We ran LDA on Au2AgSn4 [R-3m] (at 4.5 GPa) and found that its electronic DOS in a window of about ±0.2 eV centered on the Fermi energy is 0.388 states/eV per atom.